1. PbHg2TeSSe (space group P21), on the lattice of CdHg2TeSSe: DFT-r2SCAN calculated direct gap E_g,dir 1.261 eV
2. MgSc2CSb (space group P4/mmm): DFT-r2SCAN a 4.554 Å, cell length c 4.345 Å, crystal density 4.571 g/cc, mean nearest-neighbour distance 2.409 Å